First-principles data

Cd$_{5}$HgSeTe$_{5}$ in #156 was studied in DFT (r2SCAN), where its calculated maximum bandgap in the neighbourhood of the Fermi energy equals 0.516 eV and its calculated E$_{gap}$ (HOMO-LUMO) equals 0.516 eV.
A neutral Cr vacancy in CrBO4 in I-4 (30-atom cell) was studied in DFT (r2SCAN), where its calculated maximum bandgap in the neighbourhood of the Fermi energy equals 1.142 eV and its calculated E$_{gap}$ (HOMO-LUMO) equals 0.000 eV.
A neutral Ag vacancy ($\mathrm{V_{Ag}}$) in Cs$_{3}$AgF$_{4}$ in #71 (32-atom supercell) was studied in r²SCAN+D3(BJ)-ATM, where its calculated maximum bandgap in the neighbourhood of the Fermi energy equals 3.007 eV and its calculated E$_{gap}$ (HOMO-LUMO) equals 0.000 eV.
GaBAs$_{2}$ in #42 was studied in DSH, where its calculated maximum bandgap in the neighbourhood of the Fermi energy equals 1.270 eV and its calculated E$_{gap}$ (HOMO-LUMO) equals 1.270 eV.
Within hybrid DFT (HSE06), Sn replacing Ga ($\mathrm{Sn_{Ga}}$) (site 2 of 2) in Ga$_{3}$Al$_{2}$B$_{3}$P$_{8}$ in #16 (on 1 of 6 sublattice sites) is found to have a calculated maximum bandgap in the neighbourhood of the Fermi energy of 1.391 eV and a calculated E$_{gap}$ (HOMO-LUMO) of 0.000 eV.
Within DFT-LDA, RbFeSe$_{2}$ in #15 is found to have a calculated maximum bandgap in the neighbourhood of the Fermi energy of 0.443 eV and a calculated E$_{gap}$ (HOMO-LUMO) of 0.443 eV.
Mo replacing Mn ($\mathrm{Mo_{Mn}}$) in TiMnCoSn in #216 (on 1 of 8 sublattice sites) was studied in hybrid DFT (HSE06), where its calculated maximum bandgap in the neighbourhood of the Fermi energy equals 0.785 eV and its calculated E$_{gap}$ (HOMO-LUMO) equals 0.000 eV.
Within PBEsol0, neutral O in an interstitial position ($\mathrm{O_{i}}$) in In$_{2}$Ga$_{5}$As$_{6}$Sb in #160 (42-atom supercell) is found to have a calculated maximum bandgap in the neighbourhood of the Fermi energy of 0.982 eV and a calculated E$_{gap}$ (HOMO-LUMO) of 0.982 eV.